Within HSE06 with spin–orbit coupling, p-type conduction in In2 S8 Zn5 in I-4m2 is found to have a maximum PF/τ at 300 K of 17 ×10¹⁰ W/(m K² s), a maximum PF/τ at 600 K of 39 ×10¹⁰ W/(m K² s) and a maximum PF/τ at 900 K of 49 ×10¹⁰ W/(m K² s).